r2SCAN meta-GGA gives the recoil ejection of H from the surface of H-terminated Si(100)-(2×1) (one H per dimer atom) after addition of 5.1 HCl per nm² (PKA: H with 1 H–Si bond to the surface, depth from topmost atom: 1.55 Å, direction: outward normal, cell: 1.18 nm², temperature: 0 K) a H–Si distance (bond to the surface, before recoil) of 1.48 angstrom and a pre-kick Bader charge of the kicked H of -0.62 e.